Simulation summary

Ni2V2TeSeBr4 [P3m1]; r2SCAN; total magnetic moment per atom: 0.00 Bohr magnetons per atom
Na2SnBrCl3 [Imm2]; r2SCAN; cell volume per atom: 27.9 Å³/atom